HSE06 on r2SCAN geometries gives an O atom (bonded to 1 In and 3 Zn; 3.74 Å from the defect) at an O vacancy (charge +2; the missing O was bonded to 4 In; nearest metals In at 2.2 Å, In at 2.3 Å, In at 2.4 Å, In at 2.8 Å and Zn at 3.2 Å) in amorphous In-Zn oxide (In:Zn = 1:1) (remark: such values missed their lab check; a learned potential made the glass; the sign means little, as η is near 1) a ¹⁷O NMR quadrupolar coupling parameter C_Q of 3.20 MHz.